{"compound": "L10 FeAu", "method": "mBEEF", "net magnetic moment [μB/atom]": 1.55}
{"compound": "C₁₈H₁₂N₄", "space_group": "No. 2", "system": "at a pressure of 2 GPa", "method": "DD-r2SCANH", "calculated band gap [eV]": 2.62}
{"compound": "Cd₃Sn₂Se₂Te₃", "space_group": "No. 12", "system": "cell parameters taken from Pb₃Sn₂Se₂Te₃", "method": "HSE06", "remark": "doubtful", "calculated band gap [eV]": 0.40}
{"compound": "MgHg₃S₄", "space_group": "No. 160", "system": "+3% equibiaxial strain in (112̄0)", "method": "r²SCAN", "energy relative to the unstrained cell [meV/atom]": 11.93, "mean in-plane stress, positive in tension [GPa]": 2.569}
{"compound": "hexagonal ZnSe", "system": "uniaxial strain ∥ [112̄0]: -1.5%", "method": "HSE06", "lattice constant a [Å]": 4.029, "lattice constant c [Å]": 6.622, "density [g/cm³]": 5.205, "mean distance to the nearest neighbour [Å]": 2.459, "shortest distance from Se to its first shell of neighbours [Å]": 2.459, "longest distance from Se to its first shell of neighbours [Å]": 2.471, "measured": "unstrained ZnSe (hexagonal, P63mc): a = 3.996, c = 6.54 Å; unstrained ZnSe (wurtzite, P63mc): density = 5.266 g/cm³"}
{"compound": "PtAsS", "space_group": "No. 198", "method": "LAK", "calculated band gap [eV]": 0.00}
{"compound": "NbTa₅Mo₆", "space_group": "No. 71", "system": "+1.8% shear deformation between [001] and [010]", "method": "r²SCAN", "density of states within about 0.4 eV of the Fermi level [states/eV per atom]": 0.724, "energy relative to the unstrained cell [meV/atom]": 0.964, "shear stress [GPa]": 1.037}
{"compound": "C₁₂H₁₀Cl₂HgN₂O₄", "space_group": "No. 2", "system": "-4.5% equibiaxial strain in (001)", "method": "r2SCAN+D3(BJ)", "calculated smallest direct gap [eV]": 2.478}
{"compound": "Sc₃O₄Br", "space_group": "No. 123", "method": "GGA-PBEsol", "lowest optical phonon at the zone centre (negative if imaginary) [cm⁻¹]": -58.51, "mean electronic relative permittivity": 5.112, "long-wavelength refractive index (mean over directions)": 2.261}
{"compound": "Ni₇Ge", "space_group": "No. 187", "system": "+3.6% equibiaxial strain in (0001)", "method": "LDA", "net magnetic moment [μB/atom]": 0.28}
{"compound": "Ru5Ni2Sn4", "space_group": "P3m1", "method": "PET-OMat-S (machine-learned potential)", "shear modulus (Hill average) [GPa]": 41.80, "Young's modulus (Hill average) [GPa]": 115.9, "elastic constant C11 [GPa]": 257.2, "elastic constant C12 [GPa]": 143.6, "elastic constant C13 [GPa]": 122.3, "elastic constant C33 [GPa]": 244.5}
{"compound": "FeIr2Zn", "space_group": "P4/mmm", "method": "optB88-vdW", "net magnetic moment [μB/atom]": 0.00}